Calculated properties

SrRh2B2 (space group Fddd, #70) by DFT (r2SCAN) -> γ (most stable face and termination) 1.06 J m-2, work function of the most stable termination of the lowest-energy surface 2.36 eV
ordered Mg0.75Hg0.25O (space group Pmn21, #31) by hybrid DFT (HSE06) -> minimum vertical separation between the two lowest conduction bands near the CBM (HSE06, up to 5 eV) 2.37 eV
Y3TlN (space group Pm-3m), (310) surface by DFT (r2SCAN) -> surface energy per unit area 1.38 J m-2
YSc3O6 (space group Ia-3), (111) surface by r2SCAN+rVV10 -> ionization energy 6.11 eV
TlCu7Ga8O16 (space group P1, #1) by DFT (r2SCAN) -> volume per atom 12.7 Å³ per atom
Pb3SnO8 (space group P3221, #154) by DFT (r2SCAN) -> magnetic moment per atom 0.00 μB per atom
RbHgAs (space group P63/mmc, #194) by r2SCAN+rVV10 -> magnetic moment per atom 0.00 μB per atom
Cs2SnAs2Se6 (space group P-3, #147) by vdW-DF3-opt2 -> density ρ 4.72 g/cm³, energy above the lowest-energy combination of other phases 0 meV/atom
C15 YIr2, (110) surface plane by DFT (PBEsol) -> surface energy per unit area 2.35 J m-2
γ-Bi2Sn2O7, neutral V(O) by DFT (r2SCAN) -> ΔM_tot per vacancy 0.00 μB
GaGeSe (space group R-3m, #166) by hybrid DFT (HSE06) -> magnetic moment per atom 0.00 μB per atom
Hf2CdN (space group Cmcm, #63) by DFT (r2SCAN) -> density ρ 12.26 g/cm³, energy above the lowest-energy combination of other phases 21 meV/atom, cohesive energy E_c 5.65 eV/atom, DOS at the Fermi level 0.39 per eV per atom